Relaxed structures from a DFT study of CH3CH(CH3)CH3 adsorbed on Al-terminated NiAl(100)

They can include metastable forms and reference structures, such as a clean host or a free molecule. Learned potentials proposed many of the starting structures, and made any amorphous part.

A slab (Al48C4H10Ni36), relaxed in rev-vdW-DF2 with the first 48 atoms held:
98
Lattice="10.3862 0 0 -3.9947 9.5872 0 0 0 27.5" pbc="T T F"
Al 1.997 0.4 6
Al 5.992 1.198 6
Al -0.399 1.997 6
Al 3.595 2.796 6
Al 7.59 3.595 6
Al 1.198 4.394 6
Al 5.193 5.193 6
Al -1.198 5.992 6
Al 2.796 6.791 6
Al 6.791 7.59 6
Al 0.399 8.389 6
Al 4.394 9.188 6
Ni 0 0 7.44
Ni 3.995 0.799 7.44
Ni 7.989 1.598 7.44
Ni 1.598 2.397 7.44
Ni 5.593 3.196 7.44
Ni -0.799 3.995 7.44
Ni 3.196 4.794 7.44
Ni 7.19 5.593 7.44
Ni 0.799 6.392 7.44
Ni 4.794 7.19 7.44
Ni -1.598 7.989 7.44
Ni 2.397 8.788 7.44
Al 1.997 0.4 8.881
Al 5.992 1.198 8.881
Al -0.399 1.997 8.881
Al 3.595 2.796 8.881
Al 7.59 3.595 8.881
Al 1.198 4.394 8.881
Al 5.193 5.193 8.881
Al -1.198 5.992 8.881
Al 2.796 6.791 8.881
Al 6.791 7.59 8.881
Al 0.399 8.389 8.881
Al 4.394 9.188 8.881
Ni 0 0 10.321
Ni 3.995 0.799 10.321
Ni 7.989 1.598 10.321
Ni 1.598 2.397 10.321
Ni 5.593 3.196 10.321
Ni -0.799 3.995 10.321
Ni 3.196 4.794 10.321
Ni 7.19 5.593 10.321
Ni 0.799 6.392 10.321
Ni 4.794 7.19 10.321
Ni -1.598 7.989 10.321
Ni 2.397 8.788 10.321
Al 1.992 0.402 11.778
Al 5.998 1.2 11.774
Al -0.4 1.997 11.774
Al 3.591 2.796 11.775
Al 7.595 3.592 11.779
Al 1.197 4.393 11.778
Al 5.195 5.19 11.768
Al -1.196 5.988 11.775
Al 2.795 6.789 11.77
Al 6.79 7.596 11.773
Al 0.396 8.39 11.768
Al 4.396 9.192 11.781
Ni 4.001 0.8 13.237
Ni 3.213 4.795 13.247
Ni 7.188 5.602 13.236
Ni 0.794 6.407 13.248
Ni 4.793 7.179 13.241
Ni 2.386 8.783 13.241
Ni 7.979 1.598 13.296
Ni 1.603 2.401 13.291
Ni 5.586 3.193 13.253
Ni -0.796 4.001 13.294
Ni -1.599 7.984 13.254
Ni -3.991 9.578 13.292
Al 2.022 0.39 14.624
Al 5.982 1.19 14.635
Al -0.401 1.994 14.582
Al 3.601 2.795 14.641
Al 7.57 3.616 14.623
Al 1.22 4.423 14.616
Al 5.197 5.194 14.632
Al -1.203 5.998 14.64
Al 2.797 6.792 14.627
Al 6.786 7.58 14.637
Al 0.399 8.393 14.632
Al 4.377 9.162 14.628
H -0.412 2.028 16.8
C -0.418 2.04 17.931
H 1.352 0.765 18.015
H 7.976 1.149 17.989
H 7.977 2.931 17.976
H 1.347 3.324 17.988
H -0.201 4.211 17.972
H 6.202 9.458 18.015
C 0.313 0.78 18.382
C 8.505 2.042 18.358
C 0.308 3.312 18.355
H 0.343 0.73 19.483
H 8.429 2.052 19.458
H 0.339 3.385 19.455

A slab (Al48C4H10Ni36), relaxed in rev-vdW-DF2 with the first 48 atoms held:
98
Lattice="10.3862 0 0 -3.9947 9.5872 0 0 0 27.5" pbc="T T F"
Al 1.997 0.4 6
Al 5.992 1.198 6
Al -0.399 1.997 6
Al 3.595 2.796 6
Al 7.59 3.595 6
Al 1.198 4.394 6
Al 5.193 5.193 6
Al -1.198 5.992 6
Al 2.796 6.791 6
Al 6.791 7.59 6
Al 0.399 8.389 6
Al 4.394 9.188 6
Ni 0 0 7.44
Ni 3.995 0.799 7.44
Ni 7.989 1.598 7.44
Ni 1.598 2.397 7.44
Ni 5.593 3.196 7.44
Ni -0.799 3.995 7.44
Ni 3.196 4.794 7.44
Ni 7.19 5.593 7.44
Ni 0.799 6.392 7.44
Ni 4.794 7.19 7.44
Ni -1.598 7.989 7.44
Ni 2.397 8.788 7.44
Al 1.997 0.4 8.881
Al 5.992 1.198 8.881
Al -0.399 1.997 8.881
Al 3.595 2.796 8.881
Al 7.59 3.595 8.881
Al 1.198 4.394 8.881
Al 5.193 5.193 8.881
Al -1.198 5.992 8.881
Al 2.796 6.791 8.881
Al 6.791 7.59 8.881
Al 0.399 8.389 8.881
Al 4.394 9.188 8.881
Ni 0 0 10.321
Ni 3.995 0.799 10.321
Ni 7.989 1.598 10.321
Ni 1.598 2.397 10.321
Ni 5.593 3.196 10.321
Ni -0.799 3.995 10.321
Ni 3.196 4.794 10.321
Ni 7.19 5.593 10.321
Ni 0.799 6.392 10.321
Ni 4.794 7.19 10.321
Ni -1.598 7.989 10.321
Ni 2.397 8.788 10.321
Al 1.991 0.403 11.78
Al 5.997 1.2 11.774
Al -0.4 1.997 11.774
Al 3.59 2.796 11.775
Al 7.594 3.592 11.777
Al 1.198 4.392 11.779
Al 5.195 5.191 11.77
Al -1.197 5.988 11.775
Al 2.797 6.789 11.77
Al 6.789 7.596 11.774
Al 0.395 8.39 11.766
Al 4.397 9.191 11.78
Ni 4 0.799 13.241
Ni 7.191 5.602 13.24
Ni 0.795 6.406 13.242
Ni 4.795 7.179 13.249
Ni -1.596 7.984 13.249
Ni 2.384 8.783 13.236
Ni 7.981 1.598 13.295
Ni 1.605 2.402 13.291
Ni 5.585 3.191 13.251
Ni -0.799 4.001 13.292
Ni 3.209 4.795 13.253
Ni 6.391 9.578 13.294
Al 2.019 0.388 14.63
Al 5.984 1.189 14.638
Al -0.398 1.995 14.585
Al 3.603 2.794 14.64
Al 7.568 3.614 14.617
Al 1.214 4.424 14.62
Al 5.197 5.192 14.632
Al -1.198 6 14.64
Al 2.794 6.793 14.627
Al 6.792 7.581 14.637
Al 0.4 8.39 14.631
Al 4.372 9.163 14.626
H -0.45 2.012 16.815
C -0.465 2.018 17.945
H 0.723 0.19 18.035
H 7.741 1.901 17.978
H 1.642 2.58 18.034
H 8.381 3.566 17.979
H 0.519 3.965 18.01
H 5.355 9.5 18.01
C 10.142 0.577 18.392
C 8.55 2.545 18.358
C 0.664 2.941 18.39
H 10.135 0.513 19.492
H 8.47 2.576 19.457
H 0.703 2.994 19.491

A slab (Al48C4H10Ni36), relaxed in rev-vdW-DF2 with the first 48 atoms held:
98
Lattice="10.3862 0 0 -3.9947 9.5872 0 0 0 27.5" pbc="T T F"
Al 1.997 0.4 6
Al 5.992 1.198 6
Al -0.399 1.997 6
Al 3.595 2.796 6
Al 7.59 3.595 6
Al 1.198 4.394 6
Al 5.193 5.193 6
Al -1.198 5.992 6
Al 2.796 6.791 6
Al 6.791 7.59 6
Al 0.399 8.389 6
Al 4.394 9.188 6
Ni 0 0 7.44
Ni 3.995 0.799 7.44
Ni 7.989 1.598 7.44
Ni 1.598 2.397 7.44
Ni 5.593 3.196 7.44
Ni -0.799 3.995 7.44
Ni 3.196 4.794 7.44
Ni 7.19 5.593 7.44
Ni 0.799 6.392 7.44
Ni 4.794 7.19 7.44
Ni -1.598 7.989 7.44
Ni 2.397 8.788 7.44
Al 1.997 0.4 8.881
Al 5.992 1.198 8.881
Al -0.399 1.997 8.881
Al 3.595 2.796 8.881
Al 7.59 3.595 8.881
Al 1.198 4.394 8.881
Al 5.193 5.193 8.881
Al -1.198 5.992 8.881
Al 2.796 6.791 8.881
Al 6.791 7.59 8.881
Al 0.399 8.389 8.881
Al 4.394 9.188 8.881
Ni 0 0 10.321
Ni 3.995 0.799 10.321
Ni 7.989 1.598 10.321
Ni 1.598 2.397 10.321
Ni 5.593 3.196 10.321
Ni -0.799 3.995 10.321
Ni 3.196 4.794 10.321
Ni 7.19 5.593 10.321
Ni 0.799 6.392 10.321
Ni 4.794 7.19 10.321
Ni -1.598 7.989 10.321
Ni 2.397 8.788 10.321
Al 1.996 0.398 11.778
Al 5.994 1.195 11.768
Al -0.397 1.993 11.775
Al 3.593 2.795 11.77
Al 7.589 3.601 11.774
Al 1.195 4.395 11.769
Al 5.196 5.197 11.781
Al -1.204 5.995 11.779
Al 2.802 6.792 11.774
Al 6.79 7.589 11.774
Al 0.395 8.389 11.775
Al 4.399 9.184 11.779
Ni 4.011 0.8 13.246
Ni 7.987 1.605 13.236
Ni 1.593 2.412 13.25
Ni 5.592 3.184 13.239
Ni 3.185 4.789 13.242
Ni 0.807 6.394 13.238
Ni 0.003 0.006 13.292
Ni -0.8 3.988 13.254
Ni 7.194 5.583 13.295
Ni 4.784 7.19 13.294
Ni -1.593 7.993 13.292
Ni 2.392 8.786 13.253
Al 2.018 0.428 14.617
Al 5.995 1.2 14.632
Al -0.404 2.002 14.641
Al 3.596 2.797 14.627
Al 7.585 3.583 14.636
Al 1.198 4.398 14.632
Al 5.177 5.166 14.628
Al -1.173 5.982 14.622
Al 2.788 6.784 14.636
Al 6.789 7.587 14.584
Al 0.406 8.389 14.641
Al 4.376 9.207 14.626
H 6.803 7.591 16.809
C 6.81 7.592 17.94
H 0.631 0.176 17.999
H 7.047 5.423 18.001
H -1.801 6.323 17.996
H 4.822 6.693 18.012
H 4.815 8.475 18.015
H -1.814 8.88 17.991
C 7.55 6.33 18.372
C 5.351 7.585 18.383
C -2.849 8.862 18.369
H 7.59 6.269 19.472
H 5.287 7.584 19.484
H -2.807 8.924 19.469

A slab (Al48C4H10Ni36), relaxed in rev-vdW-DF2 with the first 48 atoms held:
98
Lattice="10.3862 0 0 -3.9947 9.5872 0 0 0 27.5" pbc="T T F"
Al 1.997 0.4 6
Al 5.992 1.198 6
Al -0.399 1.997 6
Al 3.595 2.796 6
Al 7.59 3.595 6
Al 1.198 4.394 6
Al 5.193 5.193 6
Al -1.198 5.992 6
Al 2.796 6.791 6
Al 6.791 7.59 6
Al 0.399 8.389 6
Al 4.394 9.188 6
Ni 0 0 7.44
Ni 3.995 0.799 7.44
Ni 7.989 1.598 7.44
Ni 1.598 2.397 7.44
Ni 5.593 3.196 7.44
Ni -0.799 3.995 7.44
Ni 3.196 4.794 7.44
Ni 7.19 5.593 7.44
Ni 0.799 6.392 7.44
Ni 4.794 7.19 7.44
Ni -1.598 7.989 7.44
Ni 2.397 8.788 7.44
Al 1.997 0.4 8.881
Al 5.992 1.198 8.881
Al -0.399 1.997 8.881
Al 3.595 2.796 8.881
Al 7.59 3.595 8.881
Al 1.198 4.394 8.881
Al 5.193 5.193 8.881
Al -1.198 5.992 8.881
Al 2.796 6.791 8.881
Al 6.791 7.59 8.881
Al 0.399 8.389 8.881
Al 4.394 9.188 8.881
Ni 0 0 10.321
Ni 3.995 0.799 10.321
Ni 7.989 1.598 10.321
Ni 1.598 2.397 10.321
Ni 5.593 3.196 10.321
Ni -0.799 3.995 10.321
Ni 3.196 4.794 10.321
Ni 7.19 5.593 10.321
Ni 0.799 6.392 10.321
Ni 4.794 7.19 10.321
Ni -1.598 7.989 10.321
Ni 2.397 8.788 10.321
Al 2.002 0.396 11.777
Al 5.991 1.195 11.779
Al -0.397 1.995 11.77
Al 3.596 2.791 11.774
Al 7.592 3.594 11.77
Al 1.196 4.399 11.774
Al 5.19 5.195 11.765
Al -1.196 5.994 11.779
Al 2.79 6.795 11.78
Al 6.796 7.591 11.774
Al 0.4 8.389 11.774
Al 4.389 9.187 11.775
Ni 8.001 1.599 13.25
Ni 1.599 2.405 13.245
Ni 5.59 3.209 13.24
Ni 3.199 4.787 13.242
Ni 7.175 5.588 13.237
Ni 4.8 7.19 13.243
Ni 6.385 9.583 13.248
Ni 3.993 0.806 13.292
Ni -0.796 3.982 13.251
Ni 0.797 6.383 13.294
Ni -1.605 7.989 13.292
Ni 2.405 8.792 13.295
Al 1.975 0.415 14.618
Al 6.007 1.228 14.623
Al -0.397 1.995 14.632
Al 3.598 2.806 14.64
Al 7.587 3.596 14.628
Al 1.203 4.387 14.636
Al 5.192 5.193 14.63
Al -1.222 5.967 14.622
Al 2.818 6.776 14.628
Al 6.784 7.582 14.639
Al 0.401 8.388 14.583
Al 4.403 9.187 14.639
H 0.386 8.344 16.806
C 0.381 8.333 17.937
H 3.081 0.5 18.02
H 5.639 0.524 18.014
H -0.489 6.331 17.979
H 1.293 6.35 17.979
H -1.791 8.535 17.987
H 2.549 8.577 18.015
C 0.397 6.867 18.357
C -0.895 9.044 18.374
C 1.637 9.074 18.383
H 0.396 6.785 19.456
H -0.964 9.06 19.474
H 1.689 9.107 19.484

A slab (Al48C4H10Ni36), relaxed in rev-vdW-DF2 with the first 48 atoms held:
98
Lattice="10.3862 0 0 -3.9947 9.5872 0 0 0 27.5" pbc="T T F"
Al 1.997 0.4 6
Al 5.992 1.198 6
Al -0.399 1.997 6
Al 3.595 2.796 6
Al 7.59 3.595 6
Al 1.198 4.394 6
Al 5.193 5.193 6
Al -1.198 5.992 6
Al 2.796 6.791 6
Al 6.791 7.59 6
Al 0.399 8.389 6
Al 4.394 9.188 6
Ni 0 0 7.44
Ni 3.995 0.799 7.44
Ni 7.989 1.598 7.44
Ni 1.598 2.397 7.44
Ni 5.593 3.196 7.44
Ni -0.799 3.995 7.44
Ni 3.196 4.794 7.44
Ni 7.19 5.593 7.44
Ni 0.799 6.392 7.44
Ni 4.794 7.19 7.44
Ni -1.598 7.989 7.44
Ni 2.397 8.788 7.44
Al 1.997 0.4 8.881
Al 5.992 1.198 8.881
Al -0.399 1.997 8.881
Al 3.595 2.796 8.881
Al 7.59 3.595 8.881
Al 1.198 4.394 8.881
Al 5.193 5.193 8.881
Al -1.198 5.992 8.881
Al 2.796 6.791 8.881
Al 6.791 7.59 8.881
Al 0.399 8.389 8.881
Al 4.394 9.188 8.881
Ni 0 0 10.321
Ni 3.995 0.799 10.321
Ni 7.989 1.598 10.321
Ni 1.598 2.397 10.321
Ni 5.593 3.196 10.321
Ni -0.799 3.995 10.321
Ni 3.196 4.794 10.321
Ni 7.19 5.593 10.321
Ni 0.799 6.392 10.321
Ni 4.794 7.19 10.321
Ni -1.598 7.989 10.321
Ni 2.397 8.788 10.321
Al 1.998 0.394 11.774
Al 5.995 1.198 11.77
Al -0.401 2.002 11.775
Al 3.592 2.799 11.766
Al 7.592 3.597 11.779
Al 1.193 4.399 11.78
Al 5.198 5.194 11.774
Al -1.198 5.992 11.774
Al 2.79 6.79 11.774
Al 6.796 7.587 11.777
Al 0.398 8.385 11.78
Al 4.397 9.187 11.77
Ni 3.994 0.813 13.236
Ni 1.601 2.391 13.24
Ni 5.578 3.193 13.241
Ni 3.201 4.794 13.248
Ni 4.785 7.186 13.241
Ni 2.408 8.792 13.249
Ni 0.002 0.009 13.251
Ni 7.994 1.585 13.252
Ni -0.801 3.986 13.292
Ni 7.185 5.59 13.293
Ni 0.808 6.395 13.294
Ni -1.601 7.997 13.295
Al 2.003 0.411 14.638
Al 5.989 1.2 14.627
Al -0.394 1.991 14.64
Al 3.594 2.796 14.631
Al 7.568 3.569 14.62
Al 1.218 4.378 14.629
Al 5.186 5.189 14.64
Al -1.195 5.992 14.583
Al 2.805 6.793 14.637
Al 6.766 7.603 14.617
Al 0.414 8.419 14.625
Al 4.396 9.184 14.632
H -1.203 6.006 16.804
C -1.213 6.017 17.935
H -0.809 3.874 18.019
H 7.844 4.287 18.002
H 0.949 5.735 18.018
H 7.112 6.736 17.975
H 0.439 7.441 17.997
H -2.05 8.033 17.971
C -1.555 4.599 18.379
C 0.183 6.44 18.378
C -2.28 7.025 18.351
H -1.583 4.54 19.48
H 0.241 6.471 19.478
H -2.34 7.084 19.45
